Simulation summary

Calculations on CeUBr2Cl4 [Pm, no. 6] with r²SCAN+U yield a theoretical minimum direct energy gap of 0.87 eV and a theoretical band-gap energy (incl. SOC) of 0.62 eV. With r2SCAN meta-GGA, we obtain for Sm2SiO4Se [Pbcm] an average Bader volume of Sm of 15.7 Å³, an average Bader volume of Si of 2.8 Å³, an average Bader volume of O of 13.4 Å³ and an average Bader volume of Se of 31.2 Å³.